DFT results

| Formula | Case | Theory | Remark | Gibbs energy of the seventh transition state relative to the separated reactants (Si-N breaks, 25 °C) [kJ/mol] | Gibbs energy of the product complex relative to the separated reactants (25 °C) [kJ/mol] |
|---|---|---|---|---|---|
| Si–N bond cleavage by F⁻ in the silicon nitride cluster model Si(NH2)F2-NHSiH3 in aqueous solution | 3 further explicit waters, etchant at 1 mol/L, associative path | PBE0-D3(BJ)/SMD//B3LYP-D4 | this method missed its lab check | 24.2 | -40.4 |
| the aqueous cleavage of the Si-N bond of Si(NH2)F2-NH2 (a cluster model of silicon nitride) by water (helped by H3PO4) | 3 further explicit waters, etchant at 1 mol/L, associative path | LC-ωPBE-D3(BJ)/SMD//B3LYP-D4 | this method missed its lab check | -27.8 | -97.1 |